Computed values

PBE+D3(BJ) gives a neutral native O interstitial in Hg₂GeO₄ (Fddd) (supercell size: 28 atoms) a maximum atomic displacement in the host lattice of 0.591 Å. MACE-MPA-0 (machine-learned potential) gives a Sb-for-Zn substitution (site 2 of 2) in CdHgZn₂S₄ (P3m1) (1 out of 8) a substitution energy of 2.31 eV. WC predicts that Al substituting for Ti (site 2 of 2) in HfZrTi2O8 (Imm2) (25% Al) (remark: doubtful: the moment doesn't fit the electron count, so bands are partly filled on this k-mesh) has a net spin magnetic moment per cell of 0.551 μ_B and a largest on-site spin moment of 0.053 μ_B. r2SCAN+SOC gives a neutral Sn-on-Zr antisite (next to 8 Zr) in Zr3Sn (Fm-3m) (32-atom cell, Zr-rich) (remark: doubtful: it includes the strain energy of another functional's geometry) an E_form of -1.15 eV. PBEsol gives a (001) film of HfGe2 (about 9 Å thick, with Lu for the outermost Hf) a DOS near EF (about ±0.2 eV) of 0.468 states/eV per atom. PBE gives an I-for-Te substitution in zinc-blende CdTe (F4̄3m) (1 out of 16) a theoretical gap between the highest occupied and lowest unoccupied levels of 0.000 eV. optB88-vdW predicts that a sheet of ZrTiS₂Se₂ (Pm) (1L) (remark: doubtful: the gap is so narrow that the bands may be crossed or inverted) has a theoretical band gap of 0.12 eV. PBEsol gives Pb₆Te₂SeS₃ (C2/m) an average distance from Te to its 6 nearest neighbors of 3.176 Å and an average distance from Se to its 6 nearest neighbors of 3.083 Å. PBE+D3 gives the (110) surface plane of cubic AlSb (slab thickness = 8.7 Å) a theoretical smallest valence-to-conduction band gap at the same k-point of 1.256 eV. As measured, bulk AlSb (zincblende, F-43m) has a smallest direct gap of 2.3 eV (295 K, critical point E0, electroreflectance). PBE predicts that the (110) surface plane of alpha-CuInSe₂ (slab thickness = 6.2 Å) has a ⟨dNN⟩ of 2.436 Å, a film thickness measured between the outermost atomic centers of 4.577 Å and a shortest interatomic contact of 2.358 Å. PBEsol gives BiSbAsPO₁₀ (P1) (remark: doubtful) a mh* (harmonic average over directions) of 2.681 m_0. PET-OMAD-S (machine-learned potential) predicts that the (110) surface plane of chalcopyrite-type CuPN₂ (slab thickness = 6.2 Å) has a surface energy per unit area of 1.59 J m-2. PBE gives a neutral Cu interstitial in NbSSe (P3m1) (36-atom cell, from the pure elements) (remark: doubtful: it includes the strain energy of another functional's geometry) an E_form of 0.08 eV. PBE predicts that NaLiCdSiO₄ (Pmm2) has an electron band mass of 0.27 m_0. RPBE predicts that a neutral O vacancy defect in rutile IrO₂ (24-atom supercell, O-rich conditions) (remark: doubtful: it includes the strain energy of another functional's geometry) has an E_form of 3.02 eV. PBE+D4 gives the (100) surface plane of Au₃Bi (Pmmn) (slab thickness = 7.0 Å) a DOS near EF (about ±0.2 eV) of 0.441 states/eV per atom. SevenNet-l3i5 (machine-learned potential) gives the (100) surface plane of PdNiGe₂ (Pmn2₁) (slab thickness = 8.8 Å) a surface energy per unit area of 0.99 J m-2. PBEsol predicts that a neutral Pt-on-Te antisite in 1T-PtTe₂ (27-atom supercell, Pt-rich conditions) (remark: doubtful: it includes the strain energy of another functional's geometry) has an E_form of 1.21 eV. PBE predicts that a Ta-for-Ti substitution in TiPtSi (I4̄m2) (with 25% tantalum and -0.8% equibiaxial strain parallel to (001) in the ordered crystal's frame) has a unit-cell edge length a of 4.138 Å, a cell length c of 6.018 Å, a doped-site bond distance d_avg, averaged over the 4 nearest neighbours of 2.568 Å and a change in cell volume per atom of 1.129 %. rSCAN gives the (112̄0) surface plane of wurtzite GaP (slab thickness = 7.7 Å) a VBM depth below vacuum of 5.88 eV. Measurements on GaP (F-43m) find an ionisation energy of 6.05 eV. HSE06@PBE predicts that a sheet of Sb₂SeTe₂ (Pm) (3-layer slab) (remark: doubtful) has a conduction band minimum below the vacuum level of 4.57 eV. MACE-MPA-0+D3(BJ) (machine-learned potential) gives a neutral N vacancy in AlBN2 (P-4m2) (under -1.2% of biaxial strain in the (001) plane, 64-atom cell, from the pure elements) an E_form of 4.38 eV. r2SCAN predicts that a neutral Co vacancy in CoSbS (P213) (24-atom cell) has a mean outward relaxation of the nearest neighbours around the defect of 0.047 Å and a maximum atomic displacement in the host lattice of 0.144 Å. PET-OMat-S (machine-learned potential) gives a sheet of BiSbSeTe2 (C2/m) (1 layer) (remark: doubtful: it includes the strain energy of another functional's geometry) a formation energy per atom of -0.24 eV/atom.